Calculated properties

Ni3Mn2La in P6/mmm; GGA-PBEsol; lattice constant a: 5.094 Å; lattice constant c: 3.914 Å; density: 8.020 g/cm³; mean distance to the nearest neighbour: 2.530 Å; vs experimental value: a = 5.174, c = 4.145 Å (CaCu5 type, powder, nominal composition, neutron diffraction)